First-principles data

Q: What does r²SCAN+rVV10 give for a full inhibitor layer of butanal (bound by butanal → C4H7O* + ½ H2) on clean Co(0001) (1.47 nm² slab cell, inhibitor loading 6.1 molecules/nm²)?
A: The ⟨d(C–Co)⟩ for bonds to the surface is 2.03 Å, the ⟨d(O–Co)⟩ for bonds to the surface is 2.11 Å, the mean Bader charge summed over the atoms of a molecule's largest adsorbed fragment is -0.59 e and the change in the cell's dipole moment from the uninhibited surface (positive if its positive end points outward) is 1.29 e Å.